| compound | functional | length of the Ta-Cl bond to the dissociating ligand before dissociation [Å] | total Wiberg-Mayer bond order to the dissociating ligand | relaxed force constant (1/compliance constant) of the scissile bond [N/m] | Bader charge of the leaving ligand in the reactant [e] | ΔE_elec for dissociation into unrelaxed fragments [kJ/mol] |
|---|---|---|---|---|---|---|
| gas-phase reaction TaOCl3 → TaOCl2 + Cl | PBE0-D3(BJ) | 2.271 | 1.00 | 286 | -0.56 | 499 |